{"compound": "wurtzite gallium mononitride", "system": "V_N–Ge_Ga complex, most stable configuration of each charge state", "method": "r²SCAN", "remark": "the pair may not be bound; its two charges lie on unlike sites or axes; not checked against measurements", "ε(2+/+) − Ev [eV]": 1.54, "dε(+2/+1)/dP, referenced to the VBM [meV/GPa]": -14, "shift per unit pressure of the (+2/+1) trap depth measured from the conduction band edge, EC − ET [meV/GPa]": 49}
{"compound": "monoclinic HfO2", "space_group": "P21/c", "system": "Sr on Hf's site, net spin 1 μB at charge +1 and 0 μB at charge 0, in a metastable form at charge 0", "method": "HSE", "remark": "the host also self-traps holes; such energies were too low in their lab check", "vertical absorption energy for exciting a valence band electron to the defect at charge +1 [eV]": 2.18}
{"compound": "amorphous InGaZnO_x (In/Ga/Zn molar ratio 4/2/3)", "system": "O atom (bonded to 1 In, 2 Ga and 1 Zn; 3.58 Å from the defect) at interstitial H (charge +1; as a hydroxyl; nearest metals Zn at 2.3 Å, Zn at 2.4 Å, Zn at 2.8 Å, In at 2.9 Å and Zn at 2.9 Å)", "method": "r²SCAN", "remark": "such values missed their lab check; a learned potential made the glass; the sign means little, as η is near 1", "¹⁷O QCC (C_Q) [MHz]": -2.32, "quadrupolar asymmetry parameter ηQ": 0.94}
{"compound": "amorphous InGaZnO4 (a-InGaZnO4)", "system": "O atom (bonded to 1 In, 1 Ga and 1 Zn; to 1 In, 1 Ga and 2 Zn without the defect; 3.54 Å from the defect) at interstitial H (charge -1; as a hydroxyl; nearest metals Ga at 2.3 Å, Ga at 2.4 Å, Ga at 2.7 Å, Zn at 2.7 Å and Zn at 2.7 Å)", "method": "r²SCAN", "remark": "not checked against measurements; a learned potential made the glass; the structure isn't a minimum in HSE06; it may ionize in a larger cell; metals trap two of the electrons, and in HSE06 such forms are almost never as stable as charge +1; includes a lasting rearrangement of the glass; without the cell's charged background, about 0.2 eV higher per unit of positive charge; with the core hole its sign may differ", "O 1s BE shift (initial state only) vs. mean O BE of the defect-free film [eV]": -0.09, "initial-state contribution to the O 1s binding energy shift, referenced to the same atom with no defect present [eV]": -0.32}
{"compound": "amorphous SiO2 surface bearing 4.1 OH per square nanometre", "system": "etch step (*O)SiF3 + HCl(g) → *OH + SiClF3(g) (HCl breaking the last Si-O back bond; once the site has reacted with 1 HF), reactant-state bonds at one Si centre: r(Si–F) = 1.56/1.57/1.57 Å, r(Si–O) = 1.59 Å, cell area = 1.45 nm²", "method": "rev-vdW-DF2//r2SCAN+rVV10", "remark": "not checked against measurements; one patch of a glass that a learned potential made; one site of one small amorphous model; the surface is metastable, as it has a lower form", "ΔE_ads before reaction (negative if bound) [eV]": -0.32, "energy of reaction between the separated reactants and the separated products [eV]": 0.33, "E_rxn at the best site found, isolated reactants to isolated products [eV]": 0.29, "ΔE from separated reactants to adsorbed products, prior to desorption [eV]": 0.05, "energy of the desorbed gaseous product relative to its adsorbed state [eV]": 0.29}
{"compound": "GaN (wurtzite), La content 33.3% of cation sites", "system": "(0001)-oriented film at -3% biaxial strain, single Ga32La16N48 special quasirandom structure", "method": "r²SCAN", "remark": "not checked against measurements", "static dielectric constant perpendicular to c at fixed strain": 17.25, "static k value along c at fixed strain": 20.25}
{"compound": "aqueous-phase oxidation of Ga(OH)2(H2O)-PH2 (a model cluster for GaP) with Cl2 at the Ga-P bond", "system": "1 M etchant, +3 explicit H2O, multi-step oxidation", "method": "ωB97M-V/SMD//B3LYP-D4", "remark": "this method missed its lab check; rough, as its top isn't a saddle; the metal has fewer neighbors than in many solids, so may react far more easily than its film; the metal may hold too few waters; ωB97M-V's barriers on metals are below measured ones", "gas-phase electronic energy component of the Gibbs free energy of activation at 25 °C [kJ/mol]": -110.1, "implicit-solvent correction to the activation free energy at 25 °C [kJ/mol]": 57.0, "ΔZPE term of the free-energy barrier ΔG‡ at 25 °C [kJ/mol]": 5.6, "thermal enthalpy part of the Gibbs energy barrier at 25 °C [kJ/mol]": -2.1, "entropy term (-TΔS) of the free energy barrier at 25 °C [kJ/mol]": 56.0}
{"compound": "am-Al2O3 with a surface F concentration of 7.2 at./nm²", "system": "surface Al atom (bonded to F and 4 O, and to F of the adsorbate; 1.8 Å below the adsorbate-free surface's top heavy atom) beside intact adsorbed MoF6, surface coverage 0.90 nm⁻²", "method": "r2SCAN on r2SCAN+rVV10 geometries", "remark": "one small patch, and a learned potential made the glass; the surface is metastable, as it has a lower form; at best metastable, as a reacted form is lower", "Q_Bader of Al (ground state) [e]": 2.53, "q_Bader(Al) with the core hole (hole charge included) [e]": 3.01}
{"compound": "4H-SiC(000-1) with bilayer-height steps and H termination away from the reaction site", "system": "reaction SiCl4(g) → SiCl3* + Cl* (dissociative adsorption; SiCl3 goes to the C atom and Cl to the Si atom) at an atom of a step's edge and a top atom bonded to it (bare Si and bare C), 2.62 nm² surface cell", "method": "ωB97M-V//r2SCAN+rVV10", "remark": "r2SCAN+rVV10 missed its lab check on barriers", "forward reaction barrier from the adsorbed state [eV]": 0.11, "apparent activation energy (TS relative to the separated reactants) [eV]": -0.41, "backward reaction barrier [eV]": 3.19, "energetic span of the reaction path (largest rise from any state to a later one) [eV]": 0.11}
{"compound": "electron-induced heterolytic cleavage ICl2 → ICl⁺ + Cl⁻ in the gas phase", "method": "r2SCAN-D4//ωB97X-D3(BJ)", "remark": "not checked against measurements", "thermochemical onset at 0 K [eV]": 7.55}
{"compound": "the reaction CH2CCH* → CHCCH* + H* on Mo(321)", "method": "harmonic transition-state theory on optB88-vdW//rev-vdW-DF2", "remark": "the same calculation in rev-vdW-DF2 missed its lab check on barriers", "decadic logarithm of the forward rate coefficient in s⁻¹ at 200 °C": 7.7, "decadic logarithm of the forward rate coefficient in s⁻¹ at 300 °C": 8.7, "decadic logarithm of the forward rate coefficient in s⁻¹ at 400 °C": 9.4, "300 °C reverse rate constant per site at unit coverages, log10(k/s⁻¹)": 4.2}
{"compound": "TiN(100) (clean surface)", "system": "reaction C5H7O2* + H2O → Hacac + OH* at a full inhibitor layer of acetylacetone (enol) (bound by Hacac → C5H7O2* + ½ H2; 3.4 per nm²), lateral cell area 1.78 nm², under 10 Pa of gas", "method": "transition-state theory on rev-vdW-DF2//r2SCAN+rVV10", "remark": "r2SCAN+rVV10 missed its lab check on layers' densities and losses; no saddle was found", "base-10 logarithm of the reactive sticking coefficient, 250 °C": -3.8}
{"compound": "a-In-Zn-O (cation ratio In:Zn = 1:3)", "system": "Zn atom (bonded to 4 O; 3.61 Å from the defect) at an O vacancy (charge 0; the missing O was bonded to 1 In and 3 Zn; nearest metals Zn at 1.4 Å, Zn at 1.8 Å, In at 2.0 Å, Zn at 2.5 Å and Zn at 3.1 Å)", "method": "r²SCAN", "remark": "such values missed their lab check; a learned potential made the glass; the structure isn't a minimum in HSE06; the sign means little, as η is near 1", "QCC C_Q for Zn-67 [MHz]": 19.3, "quadrupolar asymmetry parameter ηQ": 0.91}
{"compound": "the reaction WOF4* + H* → WOF3* + HF* on W(110)", "method": "rev-vdW-DF2", "remark": "this method missed its lab check; the saddle is only one stage's, and another may be higher; a lower path, on which other bonds change too, may exist; DFT didn't follow the whole path", "reaction barrier referenced to the separately adsorbed reactants [eV]": 2.05}
{"compound": "the aqueous cleavage of the P-O bond of PO(OH)2-OSi(OH)3 (a cluster model of phosphosilicate glass) by water", "system": "3 further explicit waters, in pure water, associative path", "method": "LC-ωPBE-D3(BJ)/SMD//B3LYP-D4", "remark": "this method missed its lab check", "activation free energy at 25 °C (largest rise from the reactants or any earlier minimum) [kJ/mol]": 134.9, "log10 of the per-bond transition state theory rate in s⁻¹ at 25 °C in pure H2O": -10.8}
{"compound": "the gas-phase ion-pair formation e⁻ + GaMe2(NEt2) → GaMe2⁻ + NEt2⁺ (rearranged) + e⁻", "method": "r2SCAN-D4//ωB97X-D3(BJ)", "remark": "not checked against measurements", "thermochemical onset at 0 K [eV]": 7.51}
{"compound": "gas-phase dissociative ionization e⁻ + In(NHMe) → In⁺ + NHMe + 2 e⁻", "method": "ωB97M-V//ωB97X-D3(BJ)", "remark": "not checked against measurements", "thermochemical onset at 0 K [eV]": 8.43}
{"compound": "elemental tantalum (Ta)", "space_group": "Im-3m", "system": "randomly distributed B interstitials, c = 6.0/100 per lattice site", "method": "GGA-PBEsol", "r.m.s. atomic displacement √⟨u²⟩ relative to the lattice sites [Å]": 0.19, "largest principal strain against the perfect crystal at equal volume (in any cell, uncertain by up to 2 points) [%]": 0.9, "mean coordination number (CN) of an interstitial with Ta atoms": 6}
{"compound": "the gas-phase reaction HfH → Hf + H", "method": "a collision-limit estimate on r2SCAN-D4//PBE0-D3(BJ)", "remark": "not checked against measurements; spin-orbit coupling is treated only roughly", "log10 of the upper-bound first-order rate constant (s⁻¹) in the high-pressure limit at 200 °C": -12.7, "log10 of the upper-bound first-order rate constant (s⁻¹) in the high-pressure limit at 300 °C": -7.8, "log10 of the upper-bound first-order rate constant (s⁻¹) in the high-pressure limit at 400 °C": -4.4}
{"compound": "magnesium monoxide (MgO)", "space_group": "Fm-3m", "system": "Fe_i center, q = +2, spin state 2S = 4", "method": "HSE", "d(Fe–Mg) for the 3rd–4th nearest Mg atoms [Å]": 2.39, "Fe–Mg stretching force constant for the 3rd to 4th nearest Mg atoms [eV/Å²]": 6.9}
{"compound": "a-Ga-Zn-O (cation ratio Ga:Zn = 2:1)", "system": "Ga atom (bonded to 4 O; to 5 O without the defect; 2.23 Å from the defect) at an O vacancy (charge +2; the missing O was bonded to 3 Ga; nearest metals Ga at 2.0 Å, Ga at 2.2 Å, Ga at 2.4 Å, Zn at 3.1 Å and Ga at 3.1 Å)", "method": "LAK on r2SCAN geometries", "remark": "such values missed their lab check; a learned potential made the glass", "C_Q (e²qQ/h) of ⁷¹Ga [MHz]": -13.7}
{"compound": "a-In-Ga-O (cation ratio In:Ga = 1:5)", "system": "Ga atom (neighbours O at 1.84, 1.88, 1.89, 2.00 and 2.24 Å; nearest metal Ga at 2.92 Å; 2.05 Å from the defect) at an O vacancy (charge +1; the missing O was bonded to 2 In and 2 Ga; nearest metals Ga at 2.1 Å, In at 2.2 Å, In at 2.2 Å, Ga at 2.6 Å and Ga at 3.1 Å)", "method": "HSE06 on r2SCAN geometries", "remark": "a learned potential made the glass; this form is never the stable one in HSE06", "s-orbital spin population in the atom's PAW sphere [electrons]": 0.005, "α minus β p-electron population in the atom's PAW sphere [electrons]": 0.005, "d-orbital spin population in the atom's PAW sphere [electrons]": 0.007}
{"compound": "aqueous cleavage of the Si-C bond of Si(OH)3-C≡CH (a cluster model of a low-k film, as made or after a plasma) by HF2⁻", "system": "associative attack at 1 molar etchant, with 3 more water molecules included explicitly", "method": "DLPNO-CCSD(T)/CBS//B3LYP-D4 plus ωB97M-V/SMD solvation", "remark": "this method missed its lab check; the change with temperature is unreliable; B3LYP-D4 and ωB97M-V disagree, so the saddle may be misplaced", "log10 of the pseudo-first-order Eyring rate constant per bond in s⁻¹ at 80 °C and 1 mol/L etchant": 2.3}
{"compound": "Al2O3/Al0.25Ga0.75N(0001) interface with a nearby oxygen vacancy", "system": "depth 2.9 Å in a-Al2O3 from interface 2 with the N face (000-1) of Al0.25Ga0.75N, site with 3 Al neighbours", "method": "HSE", "remark": "one site in one model", "total spin moment in charge state 0 [Bohr magnetons]": 0.00, "d_min(Al–Al) across the vacancy, q = 0 [Å]": 2.54}
{"compound": "bare Ge(100) in the p(2×2) buckled-dimer reconstruction", "system": "C atom (bonded to H and 2 C; one of 3 alike) of intact adsorbed pyridine, surface coverage 0.78 nm⁻²", "method": "r2SCAN on r2SCAN+rVV10 geometries", "Q_Bader of C (ground state) [e]": 0.11, "full span of initial-state C 1s XPS shifts within the set of like atoms (highest − lowest) [eV]": 0.27}
{"compound": "gaseous ZrClI", "system": "name: chloroiodozirconium", "method": "r2SCAN-D4//ωB97X-D3(BJ)", "remark": "not checked against measurements", "ionization energy (adiabatic) [eV]": 7.06}
{"compound": "TS3 for Si–Sn bond cleavage in SiF3-SnH3 (SiGeSn cluster model) by aqueous HF2⁻", "system": "3 further explicit waters, etchant at 1 mol/L, associative path; at this point: Si-Sn breaks", "method": "ωB97M-V/SMD//B3LYP-D4", "Wiberg bond order between the central Si and the leaving Sn": 0.18, "charge of the central Si in Knizia's intrinsic atomic orbital scheme [e]": 2.03, "q_IAO(leaving Sn) [e]": -0.12}
{"compound": "diamond cubic elemental silicon", "space_group": "Fd-3m", "system": "Se_Si–S_Si complex, charge +2, atom: Se with 3 Si at 2.40 to 2.41 Å, part of the defect", "method": "r2SCAN ΔSCF", "remark": "such values missed their lab check, which had only other elements; one k-point can split like atoms by about 0.3 eV; less sure, as charge may have moved towards the hole", "ΔEB(Se 3d) relative to Se_Si (q = 0) [eV]": 0.54, "core-hole screening contribution to the Se 3d binding-energy shift with respect to substitutional Se_Si with charge 0 [eV]": 0.32}
{"compound": "NiAl(110) with 1.1 Br per nm² on its terrace", "system": "etch step *AlBr + *Br → AlBr2(g) (the Al is an adatom, and takes Br from the terrace), 0.92 nm² cell", "method": "rev-vdW-DF2//r2SCAN+rVV10", "remark": "not checked against measurements; a higher saddle may lie on the way; the open-shell product is less sure", "overall barrier including desorption (largest rise from any state to a later one) [eV]": 2.95}
{"compound": "gas-phase electron-impact dissociative ionization ZrCl2Br2 + e⁻ → Br⁺ + ZrCl2Br + 2e⁻", "method": "r2SCAN-D4//ωB97X-D3(BJ)", "remark": "not checked against measurements", "thermochemical onset at 0 K [eV]": 16.10}
{"compound": "B- and P-doped silica glass with B:P:Si = 3:2:14 (simulated as Si28B6P4O75)", "system": "one Cl2 molecule, at one cell's bottleneck, in a ring of 5 Si, 1 B, 1 P and 7 O atoms, centred 2.19 Å from the nearest atom of the undisturbed glass, closest contact Cl to B 2.56 Å, at the transition state", "method": "r2SCAN+rVV10", "remark": "the glass is a bond-switching model", "atoms-in-molecules (AIM) net molecular charge [e]": 0.03, "bond length of the molecule [Å]": 1.978, "maximum host-atom displacement [Å]": 0.56, "deformation energy of the glass [eV]": 0.67}
{"compound": "gas-phase dissociation Ta(tBu)Cl4⁺ → TaCl4⁺ + tBu", "method": "ωB97M-V//ωB97X-D3(BJ)", "remark": "not checked against measurements", "dissociation energy (T = 0 K) [eV]": 0.91}